First-principles data

cubic AsGa [F-43m], C on the As sublattice at the Ga-terminated core of the Frank partial dislocation of vacancy character, Burgers vector b = 1/3⟨111⟩, dislocation line ∥ ⟨110⟩, stacking fault plane (111), most stable core found, defect spacing along the line 16.0 Å by dielectric-dependent r²SCAN hybrid on r²SCAN geometries (remark: the same calculation in r2SCAN missed its lab check in Si; includes the potential of a charged line, which depends on the cell) → binding energy to the dislocation in charge state -1 (positive = attractive) 0.40 eV
cubic Ta [Im-3m], N interstitial at the 1/2⟨111⟩ screw dislocation, b = 1/2⟨111⟩, line direction ⟨111⟩, defect spacing of 8.5 Å along the line by RPBE on PBEsol geometries (remark: the same calculation in r2SCAN missed its lab check) → defect–dislocation binding energy, positive for attraction 0.34 eV
hexagonal AlN [P63mc], interstitial C at the threading screw (c-type) dislocation, b = [0001], line direction [0001], lowest-energy core found, one defect every 10.0 Å along the line by HSE06 on r²SCAN geometries (remark: the same calculation in r2SCAN missed its lab check in Si; the core shifts or is rebuilt, so it depends on the defects' spacing) → binding energy to the dislocation (positive = attractive) at a Fermi level 1.8 eV above the VBM 6.20 eV, binding energy to the dislocation (positive = attractive) at a Fermi level 3.94 eV above the VBM 6.44 eV
cubic GaSb [F-43m], B_Ga at the Sb core of the 30° Shockley partial dislocation, Burgers vector 1/6⟨112⟩, line along ⟨110⟩, glide plane (111), core structure: glide set, with its core atoms paired along the line, one defect per 17.3 Å of line by HSE06 on r²SCAN geometries (remark: the same calculation in r2SCAN missed its lab check in Si; an electronic state is unsure) → binding energy to the dislocation in charge state 0 (positive = attractive) 0.27 eV
Zr [P63/mmc], interstitial H at the prismatic ⟨a⟩ edge dislocation, Burgers vector 1/3⟨11-20⟩, line along [0001], glide plane (1-100), one defect per 10.2 Å of line by PBEsol (remark: the same calculation in r2SCAN missed its lab check in other metals) → defect–dislocation binding energy, positive for attraction 0.22 eV
SiC [F-43m], Sn on Si's site at the Si core of the 90° Shockley partial, Burgers vector 1/6⟨112⟩, line along ⟨110⟩, glide plane (111), core structure: glide set, with the double-period reconstruction, one defect per 12.3 Å of line by HSE06 on r²SCAN geometries (remark: the same calculation in r2SCAN missed its lab check in Si) → binding energy to the dislocation in charge state 0 (positive = attractive) 0.92 eV
cubic AlSb [F-43m], Sb on Al's site at the Sb core of the 90° Shockley partial, Burgers vector 1/6⟨112⟩, line along ⟨110⟩, glide plane (111), core structure: glide set, with the double-period reconstruction, one defect per 17.5 Å of line by r²SCAN (remark: this method missed its lab check in Si; includes the potential of a charged line, which depends on the cell) → binding energy to the dislocation (positive = attractive) at a Fermi level 0.31 eV above the VBM 0.57 eV, binding energy to the dislocation (positive = attractive) at a Fermi level 0.77 eV above the VBM 1.58 eV
cubic InP [F-43m], Bi_P at the P core of the 30° Shockley partial dislocation, Burgers vector 1/6⟨112⟩, line along ⟨110⟩, glide plane (111), core structure: glide set, with its core atoms paired along the line, one defect per 16.7 Å of line by r²SCAN (remark: this method missed its lab check in Si) → binding energy to the dislocation (positive = attractive) at a Fermi level 0.49 eV above the VBM 0.35 eV, binding energy to the dislocation (positive = attractive) at a Fermi level 0.99 eV above the VBM 0.46 eV
Si [Fd-3m], interstitial As at the 30° Shockley partial, Burgers vector 1/6⟨112⟩, line along ⟨110⟩, glide plane (111), core structure: glide set, with its core atoms paired along the line, one defect per 15.4 Å of line by r²SCAN (remark: this method missed its lab check) → binding energy to the dislocation (positive = attractive) at a Fermi level 0.14 eV above the VBM 2.02 eV, binding energy to the dislocation (positive = attractive) at a Fermi level 0.73 eV above the VBM 2.12 eV
hexagonal GaN [P63mc], substitutional Zn on the Ga site at a perfect basal ⟨a⟩ screw dislocation, Burgers vector 1/3⟨11-20⟩, line along ⟨11-20⟩, core structure: shuffle set, in the middle of a six-membered ring, one defect per 12.7 Å of line by r²SCAN (remark: this method missed its lab check in Si) → binding energy to the dislocation in charge state -1 (positive = attractive) 0.51 eV, binding energy to the dislocation in charge state 0 (positive = attractive) 0.71 eV
cubic AsB [F-43m], C_As at the B core of the 30° Shockley partial dislocation, Burgers vector 1/6⟨112⟩, line along ⟨110⟩, glide plane (111), core structure: glide set, with its core atoms paired along the line, one defect per 13.5 Å of line by r²SCAN (remark: this method missed its lab check in Si; includes the potential of a charged line, which depends on the cell) → binding energy to the dislocation (positive = attractive) at a Fermi level 0.11 eV above the VBM 0.40 eV, binding energy to the dislocation (positive = attractive) at a Fermi level 0.7 eV above the VBM 0.40 eV
cubic Pt [Fm-3m], Mg solute substituting for Pt at the 60° dislocation with Burgers vector 1/2⟨110⟩, b = 1/2⟨110⟩, line direction ⟨110⟩, slip plane (111), defect spacing of 8.3 Å along the line by RPBE on PBEsol geometries (remark: the same calculation in r2SCAN missed its lab check in other metals) → defect–dislocation binding energy, positive for attraction 0.06 eV
cubic GaP [F-43m], As on Ga's site at the P core of the perfect 60° dislocation, Burgers vector 1/2⟨110⟩, line along ⟨110⟩, glide plane (111), core structure: glide set, with a 5/7 ring and a single period, one defect per 15.4 Å of line by dielectric-dependent r²SCAN hybrid on r²SCAN geometries (remark: the same calculation in r2SCAN missed its lab check in Si) → Eb to the dislocation (Eb > 0 attractive), EF at midgap, q_core = 0, q_bulk = +1 1.21 eV
cubic C [Fd-3m], C-site Ge at a full 60° dislocation, Burgers vector 1/2⟨110⟩, line along ⟨110⟩, glide plane (111), core structure: glide set, with a 5/7 ring and its core atoms paired along the line, one defect per 10.1 Å of line by HSE06 on r²SCAN geometries (remark: the same calculation in r2SCAN missed its lab check in Si) → binding energy to the dislocation (positive = attractive) at a Fermi level 0.05 eV above the VBM 4.97 eV, binding energy to the dislocation (positive = attractive) at a Fermi level 4.3 eV above the VBM 5.77 eV
Ge [Fd-3m], interstitial Ti at the 30° Shockley partial, Burgers vector 1/6⟨112⟩, line along ⟨110⟩, glide plane (111), core structure: glide set, with its core atoms paired along the line, one defect per 16.1 Å of line by HSE06 on r²SCAN geometries (remark: the same calculation in r2SCAN missed its lab check in Si; an electronic state is unsure) → Eb to the dislocation (Eb > 0 attractive), EF at midgap, q_core = 0, q_bulk = +1 0.20 eV, binding energy to the dislocation in charge state +1 (positive = attractive) 0.19 eV
cubic AlP [F-43m], Cd_Al at the Al core of the 30° Shockley partial dislocation, Burgers vector 1/6⟨112⟩, line along ⟨110⟩, glide plane (111), core structure: glide set, with its core atoms paired along the line, one defect per 15.5 Å of line by r²SCAN (remark: this method missed its lab check in Si; includes the potential of a charged line, which depends on the cell) → binding energy to the dislocation, positive if they attract, Fermi level 55% of the way up the gap, charge +1 at the core and -1 in the bulk 1.11 eV, binding energy to the dislocation in charge state +1 (positive = attractive) 3.03 eV, binding energy to the dislocation in charge state -1 (positive = attractive) 0.16 eV
hexagonal OZn [P63mc], substitutional N on the O site at a perfect basal ⟨a⟩ screw dislocation, Burgers vector 1/3⟨11-20⟩, line along ⟨11-20⟩, core structure: shuffle set, in the middle of a six-membered ring, one defect per 12.9 Å of line by dielectric-dependent r²SCAN hybrid on r²SCAN geometries (remark: the same calculation in r2SCAN missed its lab check in Si) → binding energy to the dislocation in charge state 0 (positive = attractive) 0.65 eV